Computed values

compound, system, theory, remark, ⁹³Nb principal hyperfine coupling constant of smallest magnitude [MHz], principal component of A(⁹³Nb) with the second-largest absolute value [MHz], ⁹³Nb HFC principal value (largest in magnitude) [MHz], core-polarisation (CP) term in the isotropic HFCC of niobium-93 [MHz]
baddeleyite-type hafnium dioxide, "Nb_{Hf}-N_{O} associate, charge +1, spin 1/2, on the O site with 3 Hf at a mean 2.08 Å, about C1 symmetry, nucleus: Nb with 6 O at 1.92 to 2.20 Å and 1 N at 2.01 Å, part of the defect, 2.01 Å from the atom with the most spin", HSE06, transition-metal guests' couplings missed their lab check; this charge is never the stable one, -42.2, -47.0, -53.5, 1.43